Computed values

crystal, symmetry, case, theory, remark, result
ordered CdS0.75Se0.25, P3m1, "neutral antisite sulfur on the selenium sublattice (SSe), 32-atom supercell, elemental reference states", PET-OMat-S (machine-learned potential), -, E_f -0.1 eV
Ni2TiO4 (nickel orthotitanate), Fd-3m, "aluminum-on-titanium substitution (AlTi), 12.5% Al doping", DFT (PBEsol), -, max. atomic spin moment m_s 1.461 μ_B
TaVC2(1 1 0) surface, P4/mmm, 4.4 Å thin film, DFT (PBEsol), -, work function 3.5 eV
D023 zirconium trialuminide(1 0 0) surface, I4/mmm, 10.0 Å thin film, DFT (r2SCAN), -, specific surface energy 1.8 J/m²
Fe3Co(0 1 0) surface, Cmmm, 7.9 Å thin film, DFT (PBE), -, net spin moment 2.4 μB/atom
TaNb2CN2, P3m1, "neutral tantalum vacancy (VTa), 24-atom supercell, elemental reference states", DFT (r2SCAN), -, E_f 4.1 eV
BiSb3Te6, -, "iodine-on-tellurium substitution (ITe) (site 3 of 6) in a sheet, substitution level 1/18", PBE+D3(BJ), doubtful: it includes the strain energy of another functional's geometry, substitution energy E_sub -0.4 eV
BiSb3SeTe5, Cm, "neutral Se-on-Te antisite (site 2 of 5), 30-atom cell", PBE+D3(BJ), -, mean outward displacement of first-shell atoms from the defect site -0.065 Å; maximum displacement of a host atom from its unrelaxed position 0.065 Å
Ga3P2As(0 1 0) surface, Imm2, 5.8 Å thin film, DFT (LDA), -, specific surface energy 1.0 J/m²
AlBN2, Cm, "oxygen-on-nitrogen substitution (ON) (site 5 of 6), substitution level 1/18", rev-vdW-DF2, doubtful, total magnetization of the cell 0.333 μ_B; max. atomic spin moment m_s 0.032 μ_B
Hf2Ge, I4/mcm, "zirconium-on-hafnium substitution (ZrHf), 25% Zr doping", DFT (r2SCAN), -, a-axis lattice constant 6.616 Å; lattice constant c 5.298 Å; average bond length at the dopant site (15 nearest neighbors) 3.211 Å; relative variation of the volume per atom 1.214 %
ordered Mg0.5Zn0.5Te(11-20) surface, P3m1, 8.8 Å thin film, HSE06@PBE, -, electron affinity 3.0 eV
ordered ZnS0.5Se0.5, P3m1, "neutral zinc vacancy (VZn) (next to 3 S and 1 Se), 36-atom supercell", PBE+D3(BJ), "doubtful: the moment doesn't fit the electron count, so bands are partly filled on this k-mesh", total magnetization of the cell 0.558 μ_B; max. atomic spin moment m_s 0.068 μ_B
Ga2Al2P3As, Pm, -, PET-OMat-S+D3(BJ) (machine-learned potential), -, atomic volume 21 Å³ per atom
InGa2PSb2(11-20) surface, P3m1, 6.5 Å thin film, DFT (PBE), -, valence band maximum below the vacuum level 4.9 eV
SrPdPtAs2, Cmme, "zinc-on-platinum substitution (ZnPt), substitution level 1/6", DFT (PBEsol), -, substitution energy E_sub 0.7 eV
W4Se5Te3, P3m1, "I substituting for Se (site 3 of 5), 20% I", DFT (r2SCAN), doubtful, total magnetization of the cell 0.161 μ_B; max. atomic spin moment m_s 0.103 μ_B
Nb2HfO6, P42/mnm, "(001) surface, 9.0 Å film", DFT (PBEsol), "doubtful: the cells may differ in a second way, such as a distortion that only some of them made, so their differences needn't come from the stated change", computed band gap 0.9 eV
TaRhTe4, Pmn2_1, "nanosheet, 2L", PBE+D3(BJ), -, energy of cleavage 0.6 J/m²
Ge2N2O(1 1 0) surface, Cmc2_1, 4.9 Å thin film, PET-OMat-S (machine-learned potential), -, specific surface energy 1.3 J/m²
SnSiO4, Cmmm, "neutral O interstitial, 24-atom cell, from the pure elements", DFT (PBEsol), -, E_f 1.7 eV
hcp zinc metal, -, "neutral oxygen interstitial defect (O_i), 36-atom supercell, elemental reference states", DFT (PBE), "doubtful: the k-mesh, or the interpolation on it, may be too coarse", E_f -1.1 eV
gamma-TiCu(1 0 1) surface, P4/nmm, 16.6 Å thin film, DFT (PBE), -, specific surface energy 2.2 J/m²
LaLuTa2O8, C2, "neutral native tantalum interstitial (Ta_i), 24-atom supercell", LAK, -, total magnetization of the cell 1 μ_B; max. atomic spin moment m_s 0.295 μ_B
brucite-type H2ZnO2, -, "nanosheet, 3L", PET-MAD-S 1.6+D3(BJ) (machine-learned potential), -, energy of cleavage 0.6 J/m²
InGaSc2O6, Cm, -, DFT (r2SCAN), doubtful: it includes the strain energy of another functional's geometry, ΔE_f -2.8 eV per atom
marcasite sodium hyperoxide(0 1 0) surface, -, 13.9 Å thin film, DFT (r2SCAN), -, work function 5.1 eV
ordered In2S2.5Se0.5(1 0 0) surface, C2, 19.5 Å thin film, vdW-DF-cx, -, valence band maximum below the vacuum level 5.9 eV
HgZn2SeTe2(11-20) surface, P3m1, 8.6 Å thin film, DFT (PBEsol), -, valence band maximum below the vacuum level 5.2 eV
ordered Mg0.8Zn0.2O, R-3m, "copper-on-zinc substitution (CuZn), substitution level 1/4", DFT (PBE), -, total magnetization of the cell 1.001 μ_B; max. atomic spin moment m_s 0.598 μ_B
rutile germanium(IV) oxide(1 0 0) surface, P4_2/mnm, 6.7 Å thin film, HSE06@PBE, -, electron affinity 6.0 eV
ScZrGa2Ge2(0 1 0) surface, Amm2, 3.9 Å thin film, r²SCAN+SOC, doubtful, DOS within ~0.2 eV of E_F 0.520 states/eV per atom